DFT results

crystal & space group & case & theory & remark & result \\
\hline
NbMoGe4 & C2/m & - & rev-vdW-DF2 & - & density of states N(E) averaged over approximately EF ± 0.2 eV 0.316 states/eV per atom \\
Ti2Co & I4/mmm & - & WC & - & density of states N(E) averaged over approximately EF ± 0.2 eV 0.942 states/eV per atom; average electron speed at the Fermi level 2.741 10⁵ m/s; spin polarization P close to the Fermi level 1.93 %; largest on-site spin moment 0.492 μB \\
L12 TiPt3 & - & -1% uniaxial strain along [111] & DFT (PBEsol) & - & density of states N(E) averaged over approximately EF ± 0.2 eV 0.423 states/eV per atom; average electron speed at the Fermi level 2.576 10⁵ m/s; E(ε) − E(0) 1.845 meV atom⁻¹; uniaxial stress σ (positive in tension) -4.008 GPa \\
LaHgHfAs3 & P21/m & - & DFT (PBEsol) & - & E_form -0.8 eV/atom \\
KNaMg2Sn4O10F2 & C2/m & - & B3LYP & - & computed energy gap 3.8 eV \\
V4AlSnC2 & P-6m2 & - & r2SCAN meta-GGA & - & density of states N(E) averaged over approximately EF ± 0.2 eV 0.560 states/eV per atom \\
InGa5P6 & R3 & - & HSE06 hybrid DFT & without LO-TO splitting & ω_max(Γ) 387 cm⁻¹ \\
Lu2PbCl2 & R-3m & - & r2SCAN+D3(BJ) & without LO-TO splitting & ω_max(Γ) 207 cm⁻¹ \\